Simulation summary

Q: What does PBE0-D3(BJ) give for gaseous V(NtBu)(OiPr)3?
A: The molecular dipole is 3.12 D, the energy of the highest-lying occupied molecular orbital is -7.32 eV, the computed HOMO–LUMO gap is 6.42 eV, the zero point energy is 1108.7 kJ mol⁻¹, the standard absolute molar entropy, 298 K is 684 J/(mol K) and the harmonic frequency of the mode with the highest IR intensity is 1031 cm-1.

Task: estimate the LDA on r²SCAN+rVV10 geometries result for Al substituting for Hf at the 180° domain wall on (010) in ferroelectric orthorhombic (Pca2_1) Hf0.5Zr0.5O2 (with the tetragonal pattern kept and the polar layers in register, cations ordered in planes that alternate along c, at -2% biaxial strain across the polar axis, charge -1, defect at (0, 0, 0) of the non-polar parent's cell, one defect per 53 Å² of wall) (remark: not checked against measurements; the periodic cell distorts the wall's potential step; uncorrected for its images' field, which can attract the wall).
Answer: magnitude of ΔE between the domains on either side of the wall 0.012 eV

Q: What does harmonic transition-state theory on optB88-vdW//rev-vdW-DF2 give for the reaction MoO(OH)* → MoO2* + H* on Si-terminated Mo5Si3(110) (remark: the same calculation in rev-vdW-DF2 missed its lab check on barriers)?
A: The decadic logarithm of the forward rate coefficient in s⁻¹ at 200 °C is 3.2, the decadic logarithm of the forward rate coefficient in s⁻¹ at 300 °C is 4.9, the decadic logarithm of the forward rate coefficient in s⁻¹ at 400 °C is 6.0 and the log₁₀(k_−1/s⁻¹), reverse step, per site with θ = 1 for each reacting adsorbate, T = 300 °C is 1.8.

Q: What does DD-PBE0 give for a +2 charged peroxide defect (self-trapped holes) in melt-quenched amorphous InGaZnO4 (270 K/ps) (on atoms within a few Å of an O site at the top of the valence band, originally bonded to Ga at 1.82 Å, Zn at 1.86 Å, In at 2.24 Å, Fermi level at the conduction band minimum, against the perfect film) (remark: a learned potential made the glass; not checked against measurements, and a related check on crystals missed; one site in one model)?
A: The formation energy in charge state +2 is 4.63 eV.

Q: What does transition-state theory on rev-vdW-DF2//r²SCAN+rVV10 (no better than guessing on published processes) give for the initial uptake of RuO4 after the inhibitor pyrrole (100 Pa; a full layer wherever it stays) on bare TiN(100) vs. amorphous SiO2 (4.1 OH nm⁻²) (partial pressure of the precursor: 10 Pa) (remark: this method missed its lab check on sticking probabilities; first steps on ideal surfaces, not a film's selectivity; one patch of a glass that a learned potential made; the limits are for a further step that takes 1 s or no time; the slab has a lower form; this approach missed its lab check on selectivity; uptake on SiO2 is rough; uptake on TiN(100) may be too high)?
A: The lower-bound log₁₀ uptake-rate ratio, TiN(100)/SiO2, at 150 °C is 12.2, the lower-bound log₁₀ uptake-rate ratio, TiN(100)/SiO2, at 250 °C is 10.7, the lower-bound log₁₀ uptake-rate ratio, TiN(100)/SiO2, at 350 °C is 9.6, the upper-bound log10 uptake-rate ratio TiN(100)/SiO2 at 150 °C is 24.7, the upper-bound log10 uptake-rate ratio TiN(100)/SiO2 at 250 °C is 23.1 and the upper-bound log10 uptake-rate ratio TiN(100)/SiO2 at 350 °C is 21.9.

Task: estimate the r²SCAN-D4//ωB97X-D3(BJ) result for gaseous BMe(NMe2) (name: (dimethylamido)(methyl)boron) (remark: not checked against measurements; more diffuse functions might bind the anion more; the ion is at best metastable).
Answer: adiabatic electron affinity E_ea -0.28 eV and vertical detachment energy of the anion -0.08 eV

Task: estimate the scalar-relativistic PBE0 result for an isolated neutral Ni–Bi atom pair (lowest electronic state found, relative to the separated-atom limit) (remark: not checked against measurements).
Answer: pair interaction energy at an interatomic distance of 0.35 Å 8179.5 eV, pair interaction energy at an interatomic distance of 0.4 Å 5613.9 eV, pair interaction energy at an interatomic distance of 0.45 Å 3978.2 eV, pair interaction energy at an interatomic distance of 0.5 Å 2864.2 eV, pair interaction energy at an interatomic distance of 0.6 Å 1515.9 eV and pair interaction energy at an interatomic distance of 0.7 Å 848.1 eV

Task: estimate the r²SCAN on r²SCAN+rVV10 geometries result for an Al atom (bonded to 2 C and Cl, and to 3 Cu of the surface) of intact adsorbed AlMe2Cl on bare Cu(111) (coverage 1.14 per nm²).
Answer: Bader charge on Al in the ground state 2.17 e, net Bader charge of the core-ionized aluminum atom, core-hole charge included 1.69 e and increase in the adsorbate's Bader electron population with the core hole (an overestimate of the charge transfer) 1.09

Task: estimate the r²SCAN ΔSCF on r²SCAN+rVV10 geometries result for a Ga atom (bonded to C) of gaseous methylgallium (GaMe) (in the isolated-molecule limit) (remark: its lab check passed, but lacked some of these elements).
Answer: Ga 2p3/2 BE shift vs. Ga with 3 C neighbors in gaseous Me3Ga 1.19 eV, initial-state part of the Ga 2p3/2 shift (relative to Ga bonded to 3 C in gaseous GaMe3) 0.41 eV and final-state (screening) part of the Ga 2p3/2 shift (relative to Ga bonded to 3 C in gaseous GaMe3) 0.78 eV

Q: What does transition-state theory on rev-vdW-DF2//r²SCAN+rVV10 give for tetrakis(dimethylamido)hafnium adsorbed on a full inhibitor layer of ethanol (bound by EtOH + OH* → C2H5O* + H2O; 3.4 per nm²), less one molecule per cell, on amorphous MoO3 with 4.1 OH per nm² (a model of molybdenum's native oxide) (1.46 nm² cell) (remark: not checked against measurements; a structure isn't fully relaxed; its electronic state is in doubt; one patch of a glass that a learned potential made; with estimated vibrations)?
A: The Arrhenius E_des for intact molecular desorption at 250 °C is 1.66 eV, the log10 k_des (k_des in s⁻¹) for desorption of the intact molecule at 150 °C is 0.6, the log10 k_des (k_des in s⁻¹) for desorption of the intact molecule at 250 °C is 4.4 and the log10 k_des (k_des in s⁻¹) for desorption of the intact molecule at 350 °C is 7.0.

Q: What does DFT-HSE06 give for wurtzite GaN in which Mg replaces 8.33% of the cations and O replaces 8.33% of the anions (cell and ions relaxed to zero stress, one Ga44Mg4N44O4 SQS cell, single ferroelectric domain) (remark: the same calculation in r2SCAN+rVV10 missed its lab check)?
A: The d33 is 3.2 pm/V, the d31 is -1.6 pm/V, the d15 is -3.3 pm/V and the clamped-film piezoelectric coefficient d33,f along c is 2.32 pm/V.

Task: estimate the DFT-HSE06 result for Si on Hf's site in a stack of amorphous HfO2 between Ru(0001) electrodes (3.0 Å from the electrode's outer plane at interface 1, at a site bonded to 5 O + 3 Ru, 10.5×10¹³ per cm²) (remark: one site in one model; includes another atom's leaving its site; includes a wider rearrangement of the stack; run without spin; only its sign was checked against measurements).
Answer: shift in electron barrier height (positive if the EWF increases) -0.75 eV

Task: estimate the DFT-r2SCAN result for Mg and Zr co-doped wurtzite GaN (4.17% and 4.17% of cation sites, respectively) (fully relaxed, single Ga44Mg2Zr2N48 SQS) (remark: not checked against measurements).
Answer: a lattice parameter 3.209 Å and unit-cell edge c 5.200 Å

Q: What does DFT-r2SCAN give for O vacancy close to the Si(001)/Si4O5N2 interface (0.8 Å into the amorphous Si4O5N2 from interface 1, total charge +1, reaction: among the atoms of Si-H-Si, a step that breaks Si-H and forms N-H) (remark: one path at one site in one model; a more direct path may be much lower; not checked against measurements)?
A: The forward activation energy is 2.99 eV and the E_TS − E_FS is 1.57 eV.

Q: What does ωB97M-V/C-PCM//B3LYP-D4 give for the aqueous cleavage of the In-O bond of [In(OH)3-OSi(OH)3]⁻ (a cluster model of a silicate of In) by H2O2 (keeping its O-O bond) (3 additional explicit waters, etchant concentration 1 mol L⁻¹, via initial coordination of the entering ligand to the metal, not the lowest route located) (remark: this method missed its lab check; the metal has fewer neighbors than in many solids, so may react far more easily than its film; the metal may hold too few waters; ωB97M-V's barriers on metals are below measured ones; forms with a further bridge, which can be much lower, were left out)?
A: The Δ‡G at 25 °C (greatest increase from the reactants or any preceding local minimum) is 45.7 kJ mol⁻¹.

Q: What does r²SCAN+rVV10 give for B and La co-doped wurtzite AlN (8.33% and 8.33% of cation sites, respectively) (cell and ions relaxed to zero stress, one Al40B4La4N48 SQS cell, single ferroelectric domain) (remark: not checked against measurements)?
A: The piezoelectric coefficient e33 is 1.68 C/m², the piezoelectric coefficient e31 is -0.48 C/m², the piezoelectric coefficient e15 is -0.45 C/m² and the effective piezoelectric stress coefficient e31,f of a clamped film is -1.09 C/m².